Calculated properties

## m-HfO₂, tantalum interstitial (Taᵢ), charge -2, spin 1/2, about C1 symmetry, nucleus: Hf with 7 O at 2.04 to 2.28 Å, 3.5 Å from the atom with the most spin
HSE06 results
remark: hardly checked against measurements for such a metal; this charge is never the stable one; the orbital term is left out, and may be large; the isotropic part lacks core polarization
principal component of A(¹⁷⁷Hf) with the smallest absolute value: -8.61 MHz
intermediate-magnitude principal value of the ¹⁷⁷Hf hyperfine tensor: -9.23 MHz
largest-magnitude principal value of the ¹⁷⁷Hf hyperfine tensor: -10.5 MHz